{"formula": "ordered Hf0.25Ti0.25Zr0.5O2", "sg": "I-42m", "case": "biaxially strained by +1.5% in the (110) plane, cell otherwise fixed", "xc": "DFT-PBE", "energy relative to the unstrained cell [meV/atom]": 5.018, "mean in-plane stress, positive in tension [GPa]": 5.073}
{"formula": "LaYAl2O6", "sg": "R32", "case": "+2.4% uniaxial deformation along [0001]", "xc": "MACE-MPA-0 (machine-learned potential)", "energy relative to the unstrained cell [meV/atom]": 6.196, "uniaxial stress, positive in tension [GPa]": 7.545}